First-principles data

We ran r2SCAN+rVV10 on the reconstructed C54 TiSi2(001) slab with 7.7 S per nm² adsorbed (1.57 nm² cell) (remark: a rebuilt layer, which a real surface needn't reach; from a provisional projection) and found that its mean ICOHP of the intact back bonds to Si, Ti before the modification (surface Ti bonded to 2 S of the added atoms) is -1.98 eV and its mean ICOHP of the intact back bonds to Si, Ti after the modification (surface Ti bonded to 2 S of the added atoms) is -1.59 eV.